At the r²SCAN level, Ge incorporated in Si(001) at ε = −4% under H exposure with Δμ(H) = −0.4 eV shows a surface energy of 0.723 J/m², a clearing potential of -1.03 eV, a distance to a phase boundary of 0.29 eV and a segregation energy of -0.0281 eV.